{"compound": "InSn4Te (0001)", "space_group": "R-3m", "method": "RPBE", "ΔE_CO* (RPBE) [eV]": -0.01, "ΔE_COOH* (RPBE) [eV]": 1.30, "CO adsorption energy minus COOH adsorption energy using the RPBE functional [eV]": -1.31}
{"compound": "AgHgCdTe3", "space_group": "P-1", "method": "r2SCAN+rVV10", "net spin moment [Bohr magnetons per atom]": 0.0}
{"compound": "Pt3CuAg2", "space_group": "P-3m1", "method": "DFT-r2SCAN", "formation energy per atom [eV per atom]": -0.1}
{"compound": "HfSbN", "space_group": "R-3m", "method": "DFT-r2SCAN", "mass density [g/cc]": 8.19, "energy above the convex hull of competing phases [meV per atom]": 176, "E_coh per atom [eV per atom]": 5.67, "DOS at the Fermi level [per eV per atom]": 0.17}
{"compound": "C6H8O2N2S", "space_group": "P-1", "system": "P_S center", "method": "the study of a defect (r2SCAN+rVV10, against HSE06's band edges)", "formation energy of the defect with the Fermi level at mid-gap, under growth conditions that favour it [eV]": 5.14}
{"compound": "AgMgBeAlTe4", "space_group": "I-4", "method": "derived from a search for surface states (r2SCAN+rVV10)", "semi-local surface gap normalised to the bulk value, E_g,surf/E_g,bulk [%]": 77}
{"compound": "VW4Ge2Si (310)", "space_group": "I4/mcm", "method": "DFT-r2SCAN", "surface energy σ [J m⁻²]": 2.3}
{"compound": "Al7Cr3Te14", "space_group": "P-3", "method": "r2SCAN+rVV10", "mass density [g/cc]": 4.85, "energy above the convex hull of competing phases [meV per atom]": 44, "E_coh per atom [eV per atom]": 3.48, "DOS at the Fermi level [per eV per atom]": 0.24}
{"compound": "AgCuReCl6", "space_group": "P21", "method": "r2SCAN+rVV10", "formation energy per atom [eV per atom]": -0.8}
{"compound": "Ti2Fe2Os2AlSb", "space_group": "P-4m2", "system": "(211) surface, no spin", "method": "DFT-r2SCAN", "remark": "may be polar", "surface energy σ [J m⁻²]": 2.8}
{"compound": "Ba5Ta4O14", "space_group": "Cmmm", "method": "DFT-r2SCAN", "mass density [g/cc]": 7.71, "energy above the convex hull of competing phases [meV per atom]": 89, "E_coh per atom [eV per atom]": 6.71, "DOS at the Fermi level [per eV per atom]": 0.24}
{"compound": "weberite-type Ag2Te2O7", "method": "DFT-HSE06", "theoretical band gap E_g [eV]": 0.7}
{"compound": "Bi2PdO4", "space_group": "P4/ncc", "method": "DFT-HSE06", "net spin moment [Bohr magnetons per atom]": 0.0}
{"compound": "NaLa5Si12O2N20", "space_group": "P4", "method": "DFT-HSE06", "formation energy per atom [eV per atom]": -1.5}
{"compound": "Sr4SiTeS", "space_group": "I212121", "method": "r2SCAN+rVV10", "formation energy per atom [eV per atom]": -1.4}
{"compound": "RbCa23BiZr3O32", "space_group": "Cm", "method": "r2SCAN0", "mean atomic volume [Å3/atom]": 15}